Simulation summary

When loss of a C atom from CCC* to the Al/Co-terminated CoAl(110) surface, leaving C2* + C* is calculated with rev-vdW-DF2 (remark: this method missed its lab check; the program warned about an electronic state), the transition-state energy relative to the adsorbed reactant is 1.19 eV. We ran DD-r²SCAN on the point defect Pd_Ga in β-Ga2O3 in C2/m, monoclinic (energetically preferred configuration in each charge state) (remark: the supercell may bias an open shell's anisotropy; not checked against measurements) and found that its dE_f/dε for biaxial strain in the (001) plane, tension positive, q = 0 is -81 meV/% and its ∂E_form/∂ε for [100] uniaxial loading with free lateral relaxation, tensile strain positive, charge 0 is 6 meV/%. We ran r²SCAN ΔSCF on r²SCAN+rVV10 geometries on a Ga atom (bonded to 2 C, and to 2 Ru and Al of the surface) of intact adsorbed GaEt3 on clean RuAl(110) (θ = 1.00 nm⁻²) (remark: its lab check passed, but had no case like this; partly dissociated, with a bond stretched by over 18%; its calibration, in a metal, may not carry over; at best metastable, as a reacted form is lower) and found that its Ga 2p3/2 binding energy (referenced to the Fermi level, calibrated to one measured line) is 1116.15 eV. When an unsupported 6-cation-layer Hf0.5Zr0.5O2 (001) slab cleaved from the monoclinic P21/c phase (alternating Hf/Zr layers, NH substituted for O at 1 site(s) per 27 Å² cell on each side) is calculated with r²SCAN+rVV10 (remark: not checked against measurements; sensitive to the arrangement of H), the average Bader charge on the cations of cation plane 1, counting from the surface of higher vacuum energy is 2.56 e, the average Bader charge on the cations of cation plane 2, counting from the surface of higher vacuum energy is 2.66 e, the average Bader charge on the cations of cation plane 3, counting from the surface of higher vacuum energy is 2.66 e, the average Bader charge on the cations of cation plane 4, counting from the surface of higher vacuum energy is 2.66 e, the average Bader charge on the cations of cation plane 5, counting from the surface of higher vacuum energy is 2.66 e and the average Bader charge on the cations of cation plane 6, counting from the surface of higher vacuum energy is 2.55 e. When a Ga atom (bonded to 4 O at 1.84 to 1.86 Å) in amorphous multicomponent oxide with In, Ga and Zn cations in a mole ratio of 2:1:3 (pristine structure from quench run 2) is calculated with r²SCAN with semicore states (remark: such values missed their lab check; a learned potential made the glass), the nuclear quadrupole coupling constant C_Q of ⁷¹Ga is -9.1 MHz. When SiMe3(NMe2) adsorbed on β-Si3N4(0001) with 6.0 F and 6.0 NH per nm² (0.67 intact molecules per nm²) is calculated with rev-vdW-DF2//r²SCAN+rVV10 (remark: not checked against measurements), the E_ad (negative values indicate attraction to the surface) is -0.44 eV. When an O atom (bonded to 2 In and 1 Ga at 1.84 to 2.16 Å) in melt-quenched amorphous InGaZnO4 (quench rate 3 K/ps) (pristine structure from quench run 2) is calculated with r²SCAN with semicore states (remark: such values missed their lab check; a learned potential made the glass), the ¹⁷O quadrupole coupling constant (C_Q) is 4.82 MHz. We ran HSE06 hybrid DFT on Ge-alloyed polar Pca2₁ ZrO2 with Ge on 9.38% of cation sites (unstressed, one Zr29Ge3O64 special quasi-random structure, single-domain, long axis labelled 1, positive 3 along the polarization relative to the fluorite parent phase) (remark: not checked against measurements; the polar phase is strongly distorted) and found that its substrate-clamped piezoelectric response d33,f along c is -8.21 pm/V. When the aqueous conversion of [Ru(C2H6O2)(H2O)4]³⁺ (octahedral, doublet, ligand bound by 2 alcohol OH, protonated at coordinated alcohol O ×2) to [Ru(C2H6O2)(H2O)5]³⁺ (octahedral, doublet, ligand bound by 1 alcohol OH, protonated at alcohol O and coordinated alcohol O) (balanced by liquid water; ligand, in any protonation state: ethylene glycol) is calculated with ωB97M-V/SMD//B3LYP-D4 with 12 explicit outer waters and a learned potential's vibrations (remark: not checked against measurements; unsure by about 10 kJ/mol), the standard Gibbs free energy change at 25 °C is 17.0 kJ/mol. We ran DFT (PBEsol) on Ca2Ni12As7 in P-6, hexagonal (structure optimized with r2SCAN) and found that its mean Fermi velocity v_F is 2.26 ×10⁵ m/s. When the reaction OH* + PhPO3H2 → C6H6O3P* + H2O (with further changes of bonds; PhPO3H2 = phenylphosphonic acid) on amorphous HfO2 with 6.7 OH/nm² (1.19 nm² periodic slab model) is calculated with HSE06-D3(BJ)//r²SCAN+rVV10 (remark: not checked against measurements; one patch of a glass that a learned potential made; other bonds change too), the overall reaction energy, separated reactants to separated products is -2.37 eV. We ran r2SCAN meta-GGA on Hf at the coincidence interface of Cu(111) with bcc Ta(110) (most stable site, one solute atom per 0.78 nm², matched at 14:10 surface cells, rotated by 10.2°, Ta strained by 3.1% and -2.7%) (remark: an idealized interface, with no sites tried inside the Ta) and found that its distance from the Hf solute to the nearest Cu atom is 2.59 Å, its Bader charge on the Hf solute atom is 1.54 e and its site volume of the Hf solute from Voronoi tessellation is 13.2 Å^3.